Simulation summary

With DFT-PBEsol, we obtain for the Σ31 (51-60)[0001] symmetric tilt grain boundary in hcp Ru (remark: not checked against measurements; a lower structure may exist) a W_sep (work of separation) of 5.25 J/m^2.
Calculations on the gas-phase dissociation Cu(CNMe) → Cu + CNMe (CNMe: methyl isocyanide) with B2GP-PLYP-D3(BJ)//ωB97X-D3(BJ) (remark: not checked against measurements) yield a ΔE_diss(0 K) of 0.78 eV.
With r2SCAN ΔSCF on r2SCAN+rVV10 geometries, we obtain for a C atom (in C5H13O2Si; bonded to 2 H and 2 C) of the adsorbed product of the step Si-H* + Si(nPr)(OMe)3 → Si-Si(nPr)(OMe)2* + MeOH on hydrogen-passivated Si(100)-2×1 surface with a single H on every dimer atom (areal coverage of 0.85 per square nanometer) (remark: not checked against measurements; the product may have lower forms) a core-level C 1s binding-energy shift (relative to C bonded to 2 H and 2 C in gaseous Si(nPr)(OMe)3) of -1.03 eV, an initial-state part of the C 1s shift (relative to C bonded to 2 H and 2 C in gaseous Si(nPr)(OMe)3) of 0.38 eV and a final-state (screening) part of the C 1s shift (relative to C bonded to 2 H and 2 C in gaseous Si(nPr)(OMe)3) of -1.41 eV.
With PBE0-D3(BJ)//ωB97X-D3(BJ), we obtain for gaseous allyl (name: allyl radical) (remark: this method's mean absolute error is over its lab check's limit) an adiabatic electron affinity E_ea of 0.40 eV.